{"compound": "Zr3W2", "space_group": "I4/mmm", "system": "[001] axis strained uniaxially by +1.6%", "method": "BLYP", "density of states within about 0.2 eV of the Fermi level [states/eV per atom]": 1.470}
{"compound": "Cu6BiSn", "space_group": "P-6m2", "method": "GAM", "density of states within about 0.2 eV of the Fermi level [states/eV per atom]": 0.254}
{"compound": "SrPt2O6", "space_group": "P-31m", "method": "rSCAN", "density of states within about 0.2 eV of the Fermi level [states/eV per atom]": 1.008}
{"compound": "Au3Cu4Si", "space_group": "P4/mmm", "system": "9 GPa", "method": "r2SCAN meta-GGA", "density of states within about 0.2 eV of the Fermi level [states/eV per atom]": 0.274}
{"compound": "MnCoGa", "space_group": "I4mm", "method": "WC", "density of states within about 0.2 eV of the Fermi level [states/eV per atom]": 0.981, "mean Fermi velocity [10⁵ m/s]": 2.323, "spin polarisation near the Fermi level [%]": -47.21, "largest spin moment on one atom [μB]": 2.844}
{"compound": "CaSiS3", "space_group": "Pm-3m", "method": "HISS", "density of states within about 0.2 eV of the Fermi level [states/eV per atom]": 0.289, "shear modulus (Hill average) [GPa]": 47.08, "Young's modulus (Hill average) [GPa]": 119.5, "elastic constant C11 [GPa]": 135.2, "elastic constant C12 [GPa]": 61.54, "elastic constant C44 [GPa]": 55.46}
{"compound": "Nb6NiAu", "space_group": "Pm-3", "method": "HSE06 hybrid DFT", "density of states within about 0.2 eV of the Fermi level [states/eV per atom]": 1.036, "shear modulus (Hill average) [GPa]": 83.17, "Young's modulus (Hill average) [GPa]": 218.5, "elastic constant C11 [GPa]": 368.2, "elastic constant C12 [GPa]": 108.5, "elastic constant C44 [GPa]": 61.25}
{"compound": "Ca2PdCuP2", "space_group": "P-6m2", "system": "+1% biaxial strain in the (0001) plane", "method": "r2SCAN meta-GGA", "density of states within about 0.2 eV of the Fermi level [states/eV per atom]": 0.238, "energy relative to the unstrained cell [meV/atom]": 2.744, "mean in-plane stress, positive in tension [GPa]": 2.353}